DFT results

| Crystal | System | Theory | Remark | Mean energy of the majority-spin Mn d level in the valence band (above the valence band edge) [eV] | Bottom of the majority-spin Mn d level in the valence band (above the valence band edge) [eV] | Top of the majority-spin Mn d level in the valence band (above the valence band edge) [eV] | Filling of the majority-spin Mn d level in the valence band [%] | Share on Mn of the majority-spin Mn d level in the valence band [%] |
|---|---|---|---|---|---|---|---|---|
| SiGe (F-43m) with Mn on 6.25% of the Si sites (1.5×10²¹ cm⁻³) | ordered alloy, periodic array of neutral dopants, at the undoped r2SCAN lattice, no spin-orbit coupling | DFT-r2SCAN | not checked against measurements; its carriers are neither clearly free nor bound; the valence band edge is ill-defined | -0.12 | -0.28 | 0.09 | 73 | 28 |